{"formula": "amorphous In-Ga mixed oxide with a molar In-to-Ga ratio of 2:1", "case": "In atom (bonded to 5 O; to 6 O without the defect; 3.65 Å from the defect) at an O vacancy holding one H (charge +1; as H on metal; the missing O was bonded to 2 In and 2 Ga; nearest metals Ga at 1.8 Å, Ga at 2.6 Å, In at 2.7 Å, Ga at 3.5 Å and Ga at 3.5 Å)", "xc": "LAK on r²SCAN geometries", "remark": "such values missed their lab check, which had only other elements; a learned potential made the glass; includes a lasting rearrangement of the glass", "quadrupole coupling constant C_Q of ¹¹⁵In [MHz]": -272}
{"formula": "amorphous SiO2 slab bearing 4.1 OH per square nanometer of surface", "case": "band of the bend of CH bonded to two C and Hf (the 2nd highest in wavenumber of 6 such; one mode per cell) at the reacting site before the step O-H* + (O)2Hf(C5H5)(NMe2)* → (O)3Hf(C5H5)* + HNMe2 (earlier: HfCp(NMe2)3 binds at O-H and loses NMe2 as HNMe2, then the grafted group loses NMe2 as HNMe2 to another O-H), 1.5 nm² cell", "xc": "rev-vdW-DF2", "remark": "not checked against measurements; one small patch, and a learned potential made the glass", "out-of-plane IR intensity per cell [km/mol]": 0.0}
{"formula": "Y_Mo–V_Te complex in free-standing monolayer 2H-MoTe2", "xc": "rev-vdW-DF2", "remark": "its spin or shape changed in this method; a lower bound, as the guest's own compounds aren't counted; not checked against measurements", "uncharged-defect formation energy (Mo-rich, μ_Y from bulk hcp Y) [eV]": 0.98, "uncharged-defect formation energy (Te-rich, μ_Y from bulk hcp Y) [eV]": 0.71}
{"formula": "gas-phase dissociative electron attachment e⁻ + PCl2(OSiMe3) → PCl(OSiMe3) + Cl⁻", "xc": "CCSD(T)//ωB97X-D3(BJ)", "remark": "not checked against measurements", "0 K thermochemical limit for the reaction [eV]": -0.04}
{"formula": "gaseous GeF(NH2)3", "case": "name: triaminofluorogermane", "xc": "binary-encounter-Bethe (BEB) theory on G0W0 levels//ωB97X-D3(BJ)", "remark": "not checked against measurements", "electron-impact TICS at 12 eV [Å²]": 0.424, "electron-impact TICS at 15 eV [Å²]": 1.41, "electron-impact TICS at 20 eV [Å²]": 3.82, "electron-impact TICS at 30 eV [Å²]": 7.64, "electron-impact TICS at 50 eV [Å²]": 11.2, "electron-impact TICS at 70 eV [Å²]": 12.1}
{"formula": "adsorbate-free GaAs(001) with the c(4×4)α structure", "case": "reaction Sb(CH3)3(g) → Sb(CH3)2* + CH3* (dissociative adsorption; Sb(CH3)2 goes to the Ga atom and CH3 to the As atom) at the two atoms of one dimer (bare Ga and bare As), the dimer is the middle one of its block, 1.28 nm² cell", "xc": "HSE06-D3(BJ)//r²SCAN+rVV10", "remark": "r2SCAN+rVV10 missed its lab check on barriers; a lower path may exist", "barrier height referenced to the adsorbed state [eV]": 2.59, "TS energy vs. separated reactants [eV]": 1.11, "energy barrier of the reverse step [eV]": 2.54}
{"formula": "4H-SiC", "case": "defect pair of S substituting for C and F at an interstitial site, 4H polytype, charge +1, on the C site with 4 Si at 1.88 to 1.90 Å, atom: Si with 3 C at 1.87 to 1.88 Å, 1 F at 1.91 Å and 1 S at 2.25 Å, 1.9 Å from the defect", "xc": "HSE06 ΔSCF on r²SCAN geometries", "remark": "such values missed their lab check; the frozen core may make Si's shifts 10 to 20% too large", "Si 2p core-level shift relative to the same site in the perfect crystal [eV]": 1.14, "Si 2p binding energy minus its site-averaged value in the defect-free lattice [eV]": 1.16}
{"formula": "gas-phase reaction WCl5 + Si(NH2)(OSiH3)3 → W(NH2)Cl4 + SiCl(OSiH3)3", "case": "second reactant: a molecular model of an amino group on oxide; surface modeled: silicon oxynitride", "xc": "ωB97X-D3(BJ)", "entropy change of the reaction at 298 K and 1 bar [J/(mol K)]": -2.3}
{"formula": "monoclinic HfO2", "case": "defect pair of S substituting for O and Sr substituting for Hf, charge +1, spin 1/2, on the O site with 3 Hf at a mean 2.08 Å, about C1 symmetry, nucleus: O with 1 S at 1.66 Å, 2 Hf at 2.19 to 2.25 Å and 1 Sr at 2.46 Å, 1.66 Å from the atom with the most spin", "xc": "PBEsol on HSE06 geometries", "remark": "this charge is never the stable one", "isotropic ¹⁷O HFCC [MHz]": -19.7, "anisotropic ¹⁷O hyperfine coupling constant b (A∥ = a + 2b) [MHz]": -22.4, "C_Q(¹⁷O) [MHz]": -7.16, "local spin population from Voronoi analysis [electrons]": 0.136}
{"formula": "N substituting for O near the a-Al2O3/a-InGa3Zn2O8 interface", "case": "0.2 Å into the amorphous InGa3Zn2O8 from interface 1, at a site bonded to 1 Al + 1 Ga + 1 Zn, Fermi level at the VBM of amorphous InGa3Zn2O8, against N2 molecules and O2 molecules", "xc": "DFT (r2SCAN)", "remark": "one site in one model; a nearby site is lower; a lower state of another sort isn't counted; includes a wider rearrangement of the stack; not converged with the cell's size; not checked against measurements", "defect formation energy in charge state +3 [eV]": 1.28}
{"formula": "fluorine-passivated anatase TiO2(101), 5.2 terminal + 5.2 bridging F per nm²", "case": "surface Ti atom (bonded to 2 F and 4 O, and to O of the adsorbate; 1.5 Å below the adsorbate-free surface's top heavy atom) beside intact adsorbed EtOH, coverage 0.86 per nm²", "xc": "HSE06 ΔSCF on r²SCAN+rVV10 geometries", "remark": "its lab check passed, but had no case like this; its calibration, in a metal, may not carry over; less sure, as electrons probably drifted into a level that the hole pulls down; functionals disagree widely; less sure for a transition metal in a compound", "Ti 2p3/2 binding energy (referenced to the vacuum level of the adsorbate-free surface, calibrated to one measured line) [eV]": 466.27}
{"formula": "BP (F-43m) with Ge on 1.56% of the B sites (6.7×10²⁰ cm⁻³)", "case": "periodic array of neutral dopants, at the undoped r2SCAN lattice, no spin-orbit coupling", "xc": "TASK on r²SCAN geometries", "remark": "the same calculation in HSE06 missed its lab check", "calculated energy gap change due to doping, between the band edges of host character [eV]": -0.058}
{"formula": "β-Si3N4", "sg": "P63/m", "case": "Mg on Si's site next to Si on N's site, charge +1, on the N site with 3 Si at 1.73 Å, atom: Si with 3 N at 1.88 to 2.02 Å, part of the defect", "xc": "DFT (r2SCAN)", "ground-state Bader charge of Si [e]": 1.52, "Δq_Bader(Si) relative to the pristine bulk [e]": -1.56}
{"formula": "cubic intermetallic Al3Sc", "sg": "Pm-3m", "case": "Br trapped at a vacancy of Sc, Br next to 12 Al", "xc": "r²SCAN+rVV10 on rescaled r²SCAN geometries", "remark": "not checked against measurements", "interstitial Br–vacancy binding energy without zero-point correction (positive = attractive) [eV]": 2.48, "Br–vacancy binding energy (relative to interstitial Br, positive for attraction, with r2SCAN ZPE correction) [eV]": 2.48}
{"formula": "hydroxylated α-Al2O3(0001) surface with 15.3 bridging OH groups per nm²", "case": "surface O atom (bonded to 2 Al, and to Ga of the adsorbate; accepting an H bond from O; level with the adsorbate-free surface's top heavy atom) beside the adsorbed product of the step O-H* + GaEt3 → O-GaEt2* + C2H6, coverage 0.73 per nm²", "xc": "PBEsol ΔSCF on r²SCAN+rVV10 geometries", "remark": "its lab check passed, but had no case like this; the product may have lower forms", "O 1s binding energy shift relative to the substrate peak [eV]": -0.30}
{"formula": "HCN* → CN* + H* on η2-CuAl(001) (Al/Cu-terminated, axis convention b < c < a)", "xc": "r²SCAN+rVV10//rev-vdW-DF2", "remark": "not checked against measurements", "reaction energy for separately adsorbed reactants and products [eV]": -0.22}
{"formula": "reaction Cu(hfac)(cod)(g) + 2 Al(CH3)3(g) → CuAl2(s) + cod(g) + CHCCHCCF2(g) + 2 HCHO(g) + 4 CH3F(g) + 1/2 H2(g)", "case": "cod: 1,5-cyclooctadiene, hfac: hexafluoroacetylacetonate", "xc": "ωB97M(2) with measured sublimation enthalpies and rev-vdW-DF2's formation energy of the solid", "remark": "the same calculation in ωB97M-V missed its lab check", "Δ_rH(298 K) [eV]": 6.78}
{"formula": "Rh atom at the [1-210]-axis symmetric tilt grain boundary on the (10-12) plane of hcp Ru", "case": "one solute atom per 0.69 nm²", "xc": "DFT (r2SCAN)", "remark": "not checked against measurements", "energy change on moving the solute from a substitutional site in bulk Ru to the free-surface site where cleavage leaves it [eV]": -0.16}
{"formula": "gaseous Sn(OH)(OiPr)", "case": "name: hydroxo(isopropoxo)tin", "xc": "G0W0@ωB97X-D3(BJ)//ωB97X-D3(BJ)", "ionization energy of occupied level 1, counted from the highest, degenerate levels grouped [eV]": 9.6}
{"formula": "zincblende ZnSe", "case": "Fe at an interstitial site, charge +1, 3 unpaired electrons, no free-carrier scattering, 1e20 defects/cm³", "xc": "r²SCAN + T-matrix and Boltzmann transport", "remark": "this method missed its lab check on dopants that give free carriers; the defect's scattering is probably a little low; leaves out scattering by the defect's spin or reorientation", "mode-averaged phonon-defect scattering rate at 0.5 THz with only the interatomic force constants (IFCs) perturbed [ns⁻¹]": 0.063, "mode-averaged phonon-defect scattering rate at 1 THz with only the interatomic force constants (IFCs) perturbed [ns⁻¹]": 1.9, "mode-averaged phonon-defect scattering rate at 1.5 THz with only the interatomic force constants (IFCs) perturbed [ns⁻¹]": 26, "mode-averaged phonon-defect scattering rate at 2 THz with only the interatomic force constants (IFCs) perturbed [ns⁻¹]": 44, "mode-averaged phonon-defect scattering rate at 3 THz with only the interatomic force constants (IFCs) perturbed [ns⁻¹]": 41}
{"formula": "amorphous In-Ga mixed oxide with a molar In-to-Ga ratio of 1:5", "case": "O atom (neighbours Ga at 1.85 Å (which has 4 O), Ga at 1.89 Å (4 O), In at 2.13 Å (5 O); 2.38 Å from the defect) at an O vacancy (charge +2; the missing O was bonded to 1 In and 2 Ga; nearest metals Ga at 1.9 Å, In at 2.2 Å, Ga at 2.3 Å, Ga at 3.2 Å and Ga at 3.3 Å)", "xc": "r²SCAN ΔSCF", "remark": "not checked against measurements; a learned potential made the glass; without the cell's charged background, about 0.2 eV higher per unit of positive charge", "O 1s binding energy relative to the average for oxygen in the defect-free film [eV]": 0.51}
{"formula": "cubic indium aluminum arsenide In3AlAs4", "sg": "P-43m", "case": "Au at an interstitial site, an ordered alloy", "xc": "DD-RSH-CAM", "remark": "a lower state may be missing; this method missed its lab check", "maximum stable charge state, q_max [e]": 1, "lower limit of the stable charge states [e]": 0.00}
{"formula": "baddeleyite (ZrO2)", "case": "defect pair of Ge substituting for Zr and Ti substituting for Zr, charge -2", "xc": "DFT (r2SCAN)", "remark": "such values missed their lab check", "initial-state O 1s core-level binding energy shift relative to the pristine crystal for an atom 0.6 Å from the defect center [eV]": -0.02, "initial-state O 1s ΔBE referenced to the defect-free host (1 atom, distance to defect center 2.3 Å, algebraic minimum over 2 nonequivalent sites at that distance) [eV]": -0.36, "initial-state O 1s core-level binding energy shift relative to the pristine crystal for an atom 2.3 Å from the defect center (higher value of 2 inequivalent site types at that distance) [eV]": -0.18, "initial-state O 1s core-level binding energy shift relative to the pristine crystal for an atom 2.5 Å from the defect center [eV]": -0.14, "initial-state O 1s core-level binding energy shift relative to the pristine crystal for an atom 2.8 Å from the defect center [eV]": 0.01, "initial-state O 1s ΔBE referenced to the defect-free host (1 atom, distance to defect center 2.9 Å, algebraic minimum over 2 nonequivalent sites at that distance) [eV]": -0.38}
{"formula": "Si(111) surface, reconstructed (2×2) with adatoms and rest atoms and initially bare, after adsorbing 2.0 HCl per square nanometre", "case": "reaction HCl(g) → HCl(surface, split or whole), 1.53 nm² cell", "xc": "RPBE//r²SCAN+rVV10", "remark": "r2SCAN+rVV10 missed its lab check on metals; a rebuilt layer, which a real surface needn't reach", "coverage-averaged reaction energy, 0 → this coverage [eV]": -2.47, "avg. reaction energy, initial coverage 0.7 nm⁻², final coverage as stated [eV]": -2.49}